DFT results

formula, symmetry, system, functional, valence band maximum below the vacuum level [eV]
rhombohedral Tl6TeO6, #148, "(0001) surface, 3.7-Å-thick slab", r2SCAN, 5.55